DFT results

- MnSbSe2Cl (C2/m): r2SCAN+rVV10 shifted to the HSE06 gap RI (long-wavelength limit) 2.97, electronic contribution to the dielectric constant 8.84, real refractive index (589 nm) 3.50, long-wavelength birefringence 0.508, birefringence (λ = 589 nm) 0.849, optical absorption edge at 1 μm⁻¹ (direct transitions only) 2.28 eV
- Al12Mg16Ge (Cm): r²SCAN first-neighbor distance r(Al–Al) 2.66 Å, first-neighbor distance r(Al–Ge) 2.72 Å, first-neighbor distance r(Mg–Al) 2.84 Å, first-neighbor distance r(Mg–Mg) 3.02 Å